Calculated properties

LiNb2O5 in P-1, No. 2, spin-paired calculation | DFT-HSE06 | cell volume per atom 11.2 Å³ per atom
MgTaIr2 in I4/mmm, No. 139 | DFT-r2SCAN | compression modulus 241 GPa